Simulation summary

| compound | case | method | remark | result |
|---|---|---|---|---|
| borosilicate glass with an atomic ratio B:Si = 4:15 (modeled as Si₃₀B₈O₇₂) | one H2O molecule, at rest in the lowest-energy site of one cell, centered 2.06 Å from the nearest atom of the pristine glass, shortest contact O–B 1.70 Å | r2SCAN+rVV10 | the glass is a bond-switching model | highest harmonic normal-mode frequency of the gas species with the glass network fixed 3610 cm^-1; 2nd highest harmonic vibrational wavenumber of the guest in the rigid glass 3510 cm^-1; 3rd highest harmonic frequency of the guest (host atoms fixed) 1630 cm^-1; 4th highest harmonic frequency of the guest (host atoms fixed) 880 cm^-1; 5th highest harmonic frequency of the guest (host atoms fixed) 740 cm^-1; 6th highest harmonic frequency of the guest (host atoms fixed) 450 cm^-1 |
| chlorinated α-Al₂O₃ (0001) surface with 5.1 terminal Cl and 5.1 bridging OH per nm² | reaction O-H* + HfCl4 → O-HfCl3* + HCl (first ligand exchange), A_cell = 1.37 nm² | RPBE//r2SCAN+rVV10 | not checked against measurements; includes a rearrangement after desorption | energy cost of releasing the product molecule from the surface into the gas phase -1.05 eV |
| amorphous Si₃N₄ bearing 4.3 NH₂ groups and 4.3 NH groups per square nanometer | intact adsorbed SiMe3(NHSiMe3), θ = 0.86 nm⁻² | r2SCAN on r2SCAN+rVV10 geometries | one small patch, and a learned potential made the glass; the surface is metastable, as it has a lower form | change in vacuum level on adsorption (after minus before) 0.51 eV |
| Re-doped InGaZnO₄ (R3m, 11.1% of Ga sites substituted, 1.4×10²¹ cm⁻³) | crystalline, Ga and Zn in distinct layers, ordered neutral dopants, lattice constants fixed at pristine r2SCAN values, dopant site symmetry m, SOC neglected | HSE06 on r2SCAN geometries | not checked against measurements | computed intrinsic band gap of the host material 2.995 eV |